Q: What does PET-OMat-S (machine-learned potential) give for ScLaCa2 (space group P4mm, no. 99)?
A: The C44 is 17.82 GPa, the VRH Poisson's ratio is 0.271, the longitudinal sound speed in the polycrystalline material is 3.581 km s⁻¹, the transverse acoustic velocity v_T in polycrystalline form is 2.006 km s⁻¹ and the Debye temperature (elastic) is 201.1 K.